First-principles data

r2SCAN meta-GGA gives interstitial C at the coincidence interface of B20 CoSi(001) with Ti(0001) (one solute atom per 1.15 nm², matched at 6:15 surface cells, rotated by 0°, Ti strained by 3.4% and -0.5%) (remark: this method missed its lab check; an idealized interface, with no sites tried inside the Ti; the partner has distorted; the host has moments that may be an artifact; the interface was relaxed in a higher electronic state; a lower, rearranged form isn't counted; the conductor would break within itself first) a ΔW_sep per solute atom (Rice-Wang), solute on the CoSi fracture surface, negative for embrittlement of 2.75 eV and a ΔW_sep/A, solute on the CoSi fracture surface of 0.38 J m⁻².
r2SCAN meta-GGA predicts that interstitial O at the (112)[1-10] symmetric tilt grain boundary in θ-CuAl2 (one solute atom per 0.83 nm²) (remark: not checked against measurements; the fracture surfaces are metastable) has a free-surface minus interface segregation energy per solute atom (Rice-Wang, negative = embrittling), with the most stable site on either fracture surface of -0.14 eV, a change in the Griffith work of interfacial separation due to the solute (most stable site on either fracture surface) of -0.03 J m⁻² and a solute segregation energy to the free surface of CuAl2, interstitial bulk reference, most favourable site on either fracture surface (negative favours segregation) of -0.34 eV.
RPBE gives Al-doped Ir Σ5 (310)[001] symmetric tilt grain boundary (fcc) (one solute atom per 0.94 nm²) (remark: only its sign in r2SCAN was checked against measurements) a free-surface minus interface segregation energy per solute atom (Rice-Wang, negative = embrittling), with the most stable site on either fracture surface of -0.55 eV.
DFT (PBEsol) gives Zn impurity at the Sigma 3 (111) symmetric tilt boundary about [1-10] in bcc Mo (one solute atom per 0.69 nm²) (remark: only its sign in r2SCAN was checked against measurements) a Rice-Wang change in work of separation per solute atom, solute left in its as-cleaved position (negative if embrittling) of -0.77 eV.
RPBE predicts that Co at the Mo/TiN coincidence phase boundary, (110) plane of Mo against the Ti-terminated (111) plane of TiN (one solute atom per 0.98 nm², matched at 14:13 surface cells, rotated by 0.8°, TiN strained by 0.2% and -2.7%) (remark: the same calculation in r2SCAN missed its lab check; an idealized interface, with no sites tried inside the TiN) has a Rice-Wang strengthening energy per solute atom (positive = strengthening, negative = embrittling), solute remaining on the Mo surface of -0.23 eV.
DFT (PBEsol) predicts that F at the bcc W Σ5 (310)[001] symmetric tilt GB (one solute atom per 0.79 nm²) (remark: only its sign in r2SCAN was checked against measurements) has a Rice-Wang change in work of separation per solute atom, solute left in its as-cleaved position (negative if embrittling) of -3.95 eV.
RPBE predicts that sulfur substituted for nickel at the (111) twin boundary in MnP-structured NiSi (one solute atom per 1.14 nm²) (remark: not checked against measurements; the cut leaves faces that lie above the crystal's plain ones) has a free-surface minus interface segregation energy per solute atom (Rice-Wang, negative = embrittling), with the most stable site on either fracture surface of -2.81 eV.
r2SCAN+rVV10 predicts that Cl substituting for Al at the coincidence interface of Al3Sc(111) with two sheets of graphene (one solute atom per 0.87 nm², matched at 3:16 surface cells, rotated by 30°, graphene strained by 1.8% and 1.8%) (remark: the same calculation in r2SCAN missed its lab check; an idealized interface, with no sites tried inside the graphene) has a ΔW_sep per solute atom (Rice-Wang), solute on the Al3Sc fracture surface, negative for embrittlement of -0.65 eV and a ΔW_sep/A, solute on the Al3Sc fracture surface of -0.12 J m⁻².
r2SCAN meta-GGA predicts that Sn at the Mo/β-Si3N4 coincidence phase boundary, (110) plane of Mo against (0001) plane of β-Si3N4 (one solute atom per 1.05 nm², matched at 15:2 surface cells, rotated by 19.5°, Si3N4 strained by 3.6% and 1.5%) (remark: this method missed its lab check; an idealized interface, with no sites tried inside the Si3N4; the fracture surfaces are metastable; includes a transfer of charge that parted faces wouldn't have) has a ΔW_sep per solute atom (Rice-Wang), solute on the Si3N4 fracture surface, negative for embrittlement of -0.28 eV and a ΔW_sep/A, solute on the Si3N4 fracture surface of -0.04 J m⁻².
DFT (PBEsol) gives Si substituting for Al at the coincidence interface of Al-terminated θ-CuAl2(001) with TiN(001) (one solute atom per 0.72 nm², matched at 1:4 surface cells, rotated by 0°, TiN strained by 0.3% and 0.3%) (remark: the same calculation in r2SCAN missed its lab check; an idealized interface, with no sites tried inside the TiN) a ΔW_sep per solute atom (Rice-Wang), solute on the TiN fracture surface, negative for embrittlement of 1.05 eV.
DFT (PBEsol) gives Cl segregated to the coincidence interface between Cu(111) and N-terminated wurtzite AlN(000-1) (one solute atom per 0.72 nm², matched at 13:9 surface cells, rotated by 13.9°, AlN strained by -2.2% and -2.2%) (remark: the same calculation in r2SCAN missed its lab check; an idealized interface, with no sites tried inside the AlN; the fracture surfaces are metastable; the conductor would break within itself first; includes a transfer of charge that parted faces wouldn't have) a ΔW_sep per solute atom (Rice-Wang), solute on the AlN fracture surface, negative for embrittlement of -1.76 eV.
DFT (PBEsol) predicts that sulfur at a Σ = 19 (331)[1-10] symmetrical tilt boundary in an fcc copper bicrystal (one solute atom per 1.11 nm²) (remark: only its sign in r2SCAN was checked against measurements) has a free-surface minus interface segregation energy per solute atom (Rice-Wang, negative = embrittling), with the most stable site on either fracture surface of -1.69 eV.
DFT (PBEsol) gives Ta at the Σ5 (210)[001] symmetric tilt grain boundary in fcc Rh (one solute atom per 0.81 nm²) (remark: only its sign in r2SCAN was checked against measurements) a free-surface minus interface segregation energy per solute atom (Rice-Wang, negative = embrittling), with the most stable site on either fracture surface of -0.19 eV.
r2SCAN meta-GGA predicts that interfacial F at coincident Cu(111)/Ru(0001) (one solute atom per 0.72 nm², matched at 13:12 surface cells, rotated by 16.1°, Ru strained by -2.7% and -2.7%) (remark: this method missed its lab check; an idealized interface, with no sites tried inside the Ru; the conductor would break within itself first) has a Rice-Wang strengthening energy per solute atom (positive = strengthening, negative = embrittling), solute remaining on the Cu surface of -1.88 eV and a change in ideal work of separation per area, solute remaining on the Cu surface of -0.42 J m⁻².
RPBE predicts that interstitial C at the coincidence interface of Si-terminated CoSi2(111) with Ru(0001) (one solute atom per 0.86 nm², matched at 7:13 surface cells, rotated by 5.2°, Ru strained by 2% and 2%) (remark: the same calculation in r2SCAN missed its lab check; an idealized interface, with no sites tried inside the Ru; the conductor would break within itself first) has a Rice-Wang strengthening energy per solute atom (positive = strengthening, negative = embrittling), solute remaining on the Ru surface of -0.55 eV.
RPBE gives Al substituting for Ti at the coincidence interface of C54 TiSi2(001) with Ru(0001) (one solute atom per 0.79 nm², matched at 1:3 surface cells, rotated by 29.9°, Ru strained by 2% and 1.4%, with a the shortest axis and c the longest) (remark: the same calculation in r2SCAN missed its lab check; an idealized interface, with no sites tried inside the Ru; the conductor would break within itself first) a ΔW_sep per solute atom (Rice-Wang), solute on the TiSi2 fracture surface, negative for embrittlement of -0.27 eV.
r2SCAN meta-GGA gives the Sc-doped (10-11)[1-210] symmetric tilt GB in hcp Ru (one solute atom per 0.66 nm²) (remark: only its sign was checked against measurements) a free-surface minus interface segregation energy per solute atom (Rice-Wang, negative = embrittling), with the most stable site on either fracture surface of -1.25 eV and a change in the Griffith work of interfacial separation due to the solute (most stable site on either fracture surface) of -0.30 J m⁻².
RPBE predicts that N at the coincidence interface of Cu(111) with Ti-terminated TiN(111) (one solute atom per 0.66 nm², matched at 4:3 surface cells, rotated by 30°, TiN strained by -2.4% and -2.4%) (remark: the same calculation in r2SCAN missed its lab check; an idealized interface, with no sites tried inside the TiN; the conductor would break within itself first) has a Rice-Wang strengthening energy per solute atom (positive = strengthening, negative = embrittling), solute remaining on the Cu surface of 2.21 eV.
DFT (PBEsol) gives P_Al at the Al3Sc(111)//Ti(0001) CSL interface (one solute atom per 0.87 nm², matched at 1:4 surface cells, rotated by 0°, Ti strained by -1.6% and -1.6%) (remark: the same calculation in r2SCAN missed its lab check; an idealized interface, with no sites tried inside the Ti; a lower structure may exist; a lower, rearranged form isn't counted; the conductor would break within itself first) a Rice-Wang strengthening energy per solute atom (positive = strengthening, negative = embrittling), solute remaining on the Ti surface of -0.22 eV.
r2SCAN+rVV10 predicts that hydrogen at the coincidence interface joining Cu(111) to a graphene bilayer (one solute atom per 0.66 nm², matched at 12:13 surface cells, rotated by 16.1°, graphene strained by -1.5% and -1.5%) (remark: the same calculation in r2SCAN missed its lab check; an idealized interface, with no sites tried inside the graphene) has a Rice-Wang strengthening energy per solute atom (negative if embrittling) with the solute on the graphene fracture surface of 1.77 eV and a change in the work of separation per area (solute on the graphene fracture surface) of 0.43 J/m².
r2SCAN meta-GGA gives Al substituting for Co at the Σ9 (221)[1-10] symmetric tilt grain boundary in fluorite CoSi2 (one solute atom per 1.27 nm²) (remark: not checked against measurements; the fracture surfaces are metastable) a free-surface minus interface segregation energy per solute atom (Rice-Wang, negative = embrittling), with the most stable site on either fracture surface of -1.06 eV, a change in the Griffith work of interfacial separation due to the solute (most stable site on either fracture surface) of -0.13 J m⁻² and a surface segregation energy from a substitutional site in bulk CoSi2, solute at its most stable site on either fracture surface (negative if bound) of -1.88 eV.
r2SCAN meta-GGA gives C at the Ru/TiN coincidence phase boundary, (0001) plane of Ru against the N-terminated (111) plane of TiN (one solute atom per 1.01 nm², matched at 16:13 surface cells, rotated by 13.9°, TiN strained by 0.3% and 0.3%) (remark: this method missed its lab check; an idealized interface, with no sites tried inside the TiN) a ΔW_sep per solute atom (Rice-Wang), solute on the TiN fracture surface, negative for embrittlement of -0.51 eV and a ΔW_sep/A, solute on the TiN fracture surface of -0.08 J m⁻².
RPBE+D4 predicts that chlorine at the coincidence interface joining Rh(111) to a graphene bilayer (one solute atom per 0.81 nm², matched at 13:16 surface cells, rotated by 13.9°, graphene strained by -1.6% and -1.6%) (remark: the same calculation in r2SCAN missed its lab check; an idealized interface, with no sites tried inside the graphene) has a Rice-Wang strengthening energy per solute atom (negative if embrittling) with the solute on the graphene fracture surface of 0.34 eV.
r2SCAN meta-GGA predicts that Ru at the Cu(111)/α-quartz SiO2(0001) coincidence interface with O-terminated SiO2 (one solute atom per 0.66 nm², matched at 4:1 surface cells, rotated by 0°, SiO2 strained by 2.8% and 2.8%) (remark: this method missed its lab check; an idealized interface, with no sites tried inside the SiO2; the conductor would break within itself first; the bare oxygen-rich face may have a lower form) has a Rice-Wang strengthening energy per solute atom (positive = strengthening, negative = embrittling), solute remaining on the Cu surface of -0.33 eV and a change in ideal work of separation per area, solute remaining on the Cu surface of -0.08 J m⁻².